Al₆AsP₂Sb₃ (Cm) / r2SCAN+rVV10 (remark: doubtful: it includes the strain energy of another functional's geometry) / energy of mixing from Al2AsSb and Al2PSb in the R3m structure: -0.472 meV/atom
Al₈AsP₃Sb₄ (R3m) / rSCAN (remark: doubtful: it includes the strain energy of another functional's geometry) / energy of mixing from Al2AsSb and Al2PSb in the R3m structure: 1.086 meV/atom